First-principles data

When a disordered solid solution of (VₓFe₁₋ₓ)₂O₃ (x = 0.25) (#167) is calculated with r2SCAN+U, the mean first-shell distance R for V–O pairs is 2.01 angstrom and the mean first-shell distance R for Fe–O pairs is 2.04 angstrom.
We ran r2SCAN+rVV10 on a random alloy of GaSb0.889As0.111 (F-43m) and found that its mean first-shell distance R for Ga–Sb pairs is 2.64 angstrom and its mean first-shell distance R for Ga–As pairs is 2.49 angstrom.